Simulation summary

GGA-PBEsol run on ZnFeZr2 (space group P4/mmm) finished: density of states within about 0.2 eV of the Fermi level = 0.693 states/eV per atom, mean Fermi velocity = 3.157 10⁵ m/s, spin polarisation near the Fermi level = 17.03 %, shear modulus (Hill average) = 36.50 GPa, Young's modulus (Hill average) = 100.2 GPa, elastic constant C11 = 200.5 GPa